Computed values

DFT (PBEsol) run on PbBi2O6 [P-31m] finished: mean electron effective mass = 0.38 electron masses
HSEsol+SOC run on monoclinic NiAgCu6 [P2/m, no. 10], 2.5 GPa finished: density of states within about 0.2 eV of the Fermi level = 0.234 states/eV per atom
hybrid DFT (HSE06) run on rhombohedral Al2B2P3Sb [R3m, no. 160] finished: computed band gap = 1.23 eV
DFT (PBEsol) run on rhombohedral NiLa2MnO6 finished: formation energy = -2.54 eV per atom
DFT (PBEsol) run on MnGa2BiO8 [Cmmm] finished: density of states within about 0.4 eV of the Fermi level = 0.274 states/eV per atom, spin polarisation near the Fermi level = 63.87 %, shear modulus (Hill average) = 81.81 GPa, Young's modulus (Hill average) = 214.5 GPa, largest spin moment on one atom = 1.895 μB, Poisson's ratio (Hill average) = 0.311
PBEsol+D3 run on monoclinic KSbBr4 [C2/m, no. 12] (remark: without LO-TO splitting) finished: highest zone-center phonon frequency = 186 cm⁻¹
PET-MAD-S 1.6 (machine-learned potential) run on triclinic Mg3HgZn2S6 [P1, no. 1], P1 ordering, 50% unlike pairs finished: formation energy = -1.20 eV per atom
AM05 run on hexagonal LiO [P63/mmc], -0.75% uniaxial strain along [1-100] (remark: doubtful) finished: hole mass (harmonic mean over directions) = 2.890 m_e
DFT (r2SCAN) run on rhombohedral Pb4SSe2Te [R3m, no. 160] finished: formation energy = -0.63 eV per atom
PET-OMAD-S (machine-learned potential) run on cubic Zr5SnN8 [F-43m, no. 216] finished: longitudinal speed of sound in a polycrystal = 7.291 km/s, transverse speed of sound in a polycrystal = 3.929 km/s, elastic Debye temperature = 550.3 K
DFT-LDA run on tetragonal Al2CS [I-42d, no. 122] finished: formation energy = -0.64 eV per atom
r²SCAN+D3(BJ) run on 1T-HfSe2, [11-20], [1-100] shear strain component = +3.38% finished: energy relative to the unstrained cell = 4.609 meV/atom, shear stress = 1.740 GPa
DFT (PBEsol) run on tetragonal TiPt2Al [P4/mmm, no. 123], -2% (001) biaxial strain finished: volume = 14.3 Å³ per atom
rev-vdW-DF2 run on rhombohedral Ti3PtS8 [R-3m, no. 166], +3% (0001) biaxial strain finished: energy relative to the unstrained cell = 13.19 meV/atom, mean in-plane stress, positive in tension = 3.728 GPa
hybrid DFT (HSE06) run on rhombohedral Ni3Al3Si [R-3m, no. 166] finished: bulk modulus = 159 GPa
MACE-MPA-0 (machine-learned potential) run on Fe4Co3Pd [I4/mmm] (remark: doubtful: it relaxed to a cell whose proportions differ from the given one's by over 8%; without LO-TO splitting) finished: highest zone-center phonon frequency = 248 cm⁻¹
BLYP run on tetragonal ZrTi2N3 [I4/mmm, no. 139] finished: volume = 11.0 Å³ per atom
PET-OMat-S (machine-learned potential) run on FePd2 [Pnma] (remark: without LO-TO splitting) finished: highest zone-center phonon frequency = 217 cm⁻¹
PET-OMat-S (machine-learned potential) run on LaPtGaN [P4/nmm] finished: formation energy = -1.02 eV per atom
SOGGA run on monoclinic Ag2CuGa2 [C2/m, no. 12] finished: density of states within about 0.2 eV of the Fermi level = 0.287 states/eV per atom
HSE06+D3 run on monoclinic C5FeO5 [C2/c, no. 15] finished: shortest distance from Fe to its first shell of neighbours = 1.783 Å, longest distance from Fe to its first shell of neighbours = 1.798 Å
MACE-MPA-0 (machine-learned potential) run on rhombohedral Ga5In2P4Sb3 [R3m, no. 160] finished: formation energy = -0.17 eV per atom
r²SCAN+D3(BJ)-ATM run on orthorhombic C6H6N2O2 [Pna2_1, no. 33] finished: hole mass (harmonic mean over directions) = 5.337 m_e
PBEsol+DMFT run on orthorhombic MnCo2Ni4Pt [Fmm2, no. 42] finished: largest lasting moment of a d shell in the paramagnet = 3.638 μB, largest instantaneous moment of a d shell = 3.781 μB
BLYP run on monoclinic Ge6Se5Te [C2/m, no. 12] finished: computed smallest direct gap = 0.621 eV
r²SCAN+SOC run on tetragonal Pb4Sb2S [I4/mmm, no. 139] finished: computed band gap = 0.00 eV
DFT-LDA run on tetragonal RbLiZnTe2 [I-4m2, no. 119] finished: volume = 26.9 Å³ per atom
PET-MAD-S 1.6 (machine-learned potential) run on hexagonal Ga6IrTeSe [P-62c, no. 190] (remark: without LO-TO splitting) finished: highest zone-center phonon frequency = 211 cm⁻¹
HSE06+D3(BJ) run on monoclinic C4Br2F6Te [C2/c, no. 15], lattice fixed to that of C4Cl2F6Te finished: computed band gap = 3.58 eV
DFT-LDA run on tetragonal Li4RuO4 [I4/m, no. 87] finished: net magnetic moment = 0.31 μB per atom
DFT-LDA run on orthorhombic RhSn2 [Cmce, no. 64] finished: density of states within about 0.4 eV of the Fermi level = 0.389 states/eV per atom
LDA+U run on hexagonal HoFe3B2 [P6/mmm, no. 191] (remark: doubtful: the cell isn't fully relaxed) finished: volume = 10.4 Å³ per atom